First-principles data

## NbPO5 [C2/c]
a fit to the RPA's screening (on r²SCAN's bands) results
screening parameter μ: 1.38 Å⁻¹

## cobalt nickel palladium silicide (CoNiPd4Si3) [Amm2]
r2SCAN meta-GGA results
remark: the magnetic order is undecided
maximum local magnetic moment: 1.74 μB
spontaneous magnetization: 0.16 T
modulus of the electron spin polarization P(EF): 68 %
E(lowest non-FM order) − E(FM): -12 meV per magnetic atom